DFT results

We ran DFT-HSE06 on CuMgP(11-20) (P63mc) (film thickness 9.9 Å) (remark: doubtful: the cells may differ in a second way, such as a distortion that only some of them made, so their differences needn't come from the stated change) and found that its electron affinity is 2.99 eV.

When a substitutional P impurity at the O site (5-fold site) in orthorhombic strontium tin oxide (Pnma) (sublattice concentration 1/24) is calculated with DFT-PBEsol, the substitution energy is 6.89 eV.

When the (010) surface of Cd3HgS3Se (Cm) (10.4 Å film) is calculated with DFT (LDA), the electron affinity is 4.49 eV.

We ran DFT-HSE06 on BaCoGa2 (P21/m) and found that its density of states within about 0.4 eV of the Fermi level is 0.539 states/eV per atom.

When ordered CuCNSe0.25S0.75 (R3m) is calculated with DFT-HSE06, the hole mass (harmonic mean over directions) is 0.645 m_e and the energy of mixing from CuCNS and CuCNSe in the R3m structure is 1.410 meV/atom.

We ran DFT-r2SCAN on a (110) film of GdHg (about 13 Å thick, with La for the outermost Gd) and found that its work function is 2.90 eV.

We ran DFT-PBEsol on ReFeP (Pnma) and found that its volume is 11.5 Å³ per atom.

When Cl5Cs2MoO(100) (I4mm) (film thickness 10.7 Å) is calculated with HSE12s, the largest spin moment on one atom is 0.507 μB.